Computed values

the nitrogen vacancy with an added hydrogen atom near the interface of SiO2 deposited on GaN(1-100) (0.5 Å from interface 1 on the GaN side) was studied in r2SCAN (remark: one site in one model; includes a wider rearrangement of the stack; its depth differs with its charge; not checked against measurements), where its energy to release H into an interstitial site 5.7 Å into GaN, Fermi level mid-gap in GaN equals 1.53 eV.